DFT results

| formula | system | theory | remark | result |
|---|---|---|---|---|
| CH3NCH on (010)-oriented NiSi with a mixed Ni/Si terminating layer (crystal axes chosen so that b < a < c) | - | optB88-vdW//rev-vdW-DF2 | the same calculation in rev-vdW-DF2 missed its lab check | formation energy relative to CH4(g), NH3(g) and H2(g) 1.28 eV |
| SiI(ads) on TiSi2(111) (C54 phase, Si termination) with a precoverage of 17.6 Si/nm² | 1.36 nm² cell | optB88-vdW//rev-vdW-DF2 | the same calculation in rev-vdW-DF2 missed its lab check on clean surfaces; the surface itself rearranges; the layer rearranges into a lower form than its reference; the layer has a lower arrangement that the search missed; the search may have missed a lower arrangement of the layer | formation energy relative to SiH4(g), HI(g) and H2(g) -2.06 eV; ΔΔE_ads vs. clean surface (positive = weaker binding) -1.08 eV |
| Cl_i defect in amorphous In-Ga oxide, cation ratio In:Ga = 1:1 | at a site where it rests at charge -1 as a chloride ion, with Cl bonded to In at 2.47 Å, In at 2.80 Å, Fermi level at the conduction band minimum, against ½Cl2 | hybrid DFT (HSE06) | a learned potential made the glass; not checked against measurements; one site in one model; includes a lasting rearrangement of the glass | E_form, charge state -1 -0.08 eV |
| CH2CCH/θ-CuAl2(001) (Al-terminated) | - | RPBE//rev-vdW-DF2 | the same calculation in rev-vdW-DF2 missed its lab check | formation energy referenced to gas-phase CH4 and H2 3.74 eV |